First-principles data

Task: estimate the LAK result for Ag5Li3 (P4/mmm) (at 9 GPa).
Answer: DOS within ~0.2 eV of EF 0.299 states/eV per atom

Task: estimate the DFT-PBEsol result for Pt2Si (diplatinum silicide) (I4/mmm) (under uniaxial strain of -2% in the [110] direction).
Answer: DOS within ~0.2 eV of EF 0.239 states/eV per atom, mean carrier speed at the Fermi energy 11.03 10⁵ m/s, E(ε) − E(0) 7.388 meV/atom and uniaxial tensile stress (negative in compression) -7.937 GPa

Task: estimate the DFT-PBEsol result for TaCr8 (I4/mmm) ([100]–[001] shear strain: +2.25%).
Answer: DOS within ~0.2 eV of EF 0.621 states/eV per atom, E(ε) − E(0) 1.695 meV/atom and shear stress 2.063 GPa

Task: estimate the DFT (LDA) result for Hf2IrSi2 (P4/mbm) ([100]–[001] shear strain: +3%).
Answer: DOS within ~0.2 eV of EF 0.424 states/eV per atom

Q: What does hybrid DFT (HSE06) give for K2ZrTaO6 (Fm-3m) (+2.25% biaxial strain parallel to (001))?
A: The DOS within ~0.2 eV of EF is 0.466 states/eV per atom, the E(ε) − E(0) is 16.53 meV/atom and the average in-plane normal stress (+ tensile, − compressive) is 8.146 GPa.

Q: What does TM give for Al (Im-3m) (at 5 GPa)?
A: The DOS within ~0.2 eV of EF is 0.396 states/eV per atom and the mean carrier speed at the Fermi energy is 15.74 10⁵ m/s.

Task: estimate the optPBE-vdW result for MgCu2SiTe4 (Amm2).
Answer: DOS within ~0.2 eV of EF 0.287 states/eV per atom

Task: estimate the DFT-PBEsol result for NiCu6 (R-3).
Answer: DOS within ~0.2 eV of EF 0.381 states/eV per atom, GH 65.65 GPa, polycrystalline Young's modulus (Hill) 175.4 GPa, elastic tensor component C11 291.2 GPa, elastic tensor component C12 132.6 GPa and elastic tensor component C13 110.2 GPa

Q: What does DFT-PBEsol give for Mn2Rh4NiPd (Cmmm) (cell parameters taken from Ti2Rh4NiPd)?
A: The DOS within ~0.2 eV of EF is 1.247 states/eV per atom, the spin polarization P close to the Fermi level is 32.01 % and the highest spin moment of any atom is 3.127 μ_B.

Q: What does hybrid DFT (HSE06) give for BaSrTaNbO6 (F-43m)?
A: The DOS within ~0.2 eV of EF is 0.230 states/eV per atom.

Task: estimate the SCAN result for Zr2Ru3PdSi2Ge (Amm2) (remark: doubtful: the average over energy may be far from the value at the Fermi level itself, and can even change the other way).
Answer: DOS within ~0.2 eV of EF 0.592 states/eV per atom

Task: estimate the WC result for CoCuAl2 (I4/mmm).
Answer: DOS within ~0.2 eV of EF 0.478 states/eV per atom

Q: What does hybrid DFT (HSE06) give for Ni3In (I4/mmm)?
A: The DOS within ~0.2 eV of EF is 0.487 states/eV per atom and the mean carrier speed at the Fermi energy is 4.802 10⁵ m/s.

Q: What does DFT (r2SCAN) give for Ge2HgS2Te (P-3m1) (at 3 GPa)?
A: The DOS within ~0.2 eV of EF is 0.168 states/eV per atom.

Q: What does hybrid DFT (HSE06) give for NbZrAl4 (F-43m)?
A: The DOS within ~0.2 eV of EF is 0.281 states/eV per atom.

Q: What does hybrid DFT (HSE06) give for Mn4FePtNi4 (P4mm) (under biaxial strain of +1.6% in the (001) plane, other dimensions fixed)?
A: The DOS within ~0.2 eV of EF is 0.199 states/eV per atom, the spin polarization P close to the Fermi level is 20.71 %, the highest spin moment of any atom is 4.109 μ_B, the E(ε) − E(0) is 5.777 meV/atom and the average in-plane normal stress (+ tensile, − compressive) is 4.290 GPa.